{"compound": "Ti replacing W at the (211) twin in C11b-structured WSi2", "system": "areal solute density 1/0.85 nm⁻²", "method": "r²SCAN", "remark": "not checked against measurements", "solute segregation energy to the energetically preferred site from a substitutional site in bulk WSi2 (negative if bound) [eV]": -0.49}